Simulation summary

Calculations on the complex formed by gallium incorporated on the aluminum sublattice and an aluminum-site vacancy in w-aluminum nitride (charge -1, spin 1, about C1 symmetry, nucleus: Al with 4 N at 1.86 to 1.89 Å, 1.89 Å from the atom with the most spin) with PBEsol on HSE06 geometries (remark: the isotropic part lacks core polarization) yield an isotropic ²⁷Al hyperfine coupling a of -9.87 MHz and an axial ²⁷Al hyperfine coupling b (A∥ = a + 2b) of 0.56 MHz.
With DD-PBE0 on HSE06 geometries, we obtain for the complex formed by silicon incorporated on the aluminum sublattice and silicon incorporated on the aluminum sublattice in θ-aluminum oxide (charge +1, spin 1/2, on the Al site with 4 O at a mean 1.77 Å and the Al site with 4 O at a mean 1.77 Å, about Cs symmetry, nucleus: Al with 6 O at 1.85 to 1.99 Å, 3.28 Å from the atom with the most spin, mean of 2 alike) (remark: this charge is never the stable one; the isotropic part lacks core polarization) an isotropic ²⁷Al hyperfine coupling a of 27.5 MHz and an axial ²⁷Al hyperfine coupling b (A∥ = a + 2b) of 1.65 MHz.